Calculated properties

HSE predicts that a (11-20)-oriented film of Sc4PdZnGa2 (t_film ≈ 9 Å, surface ∥ parent {110}_cubic) has a theoretical energy band gap of 0.00 eV.
HSE gives Cl substituting for Se (site 4 of 4) in TiSnPt2Se8 (P-1) (1 in 16) a density of states within about 0.4 eV of the Fermi energy of 0.133 states/eV per atom.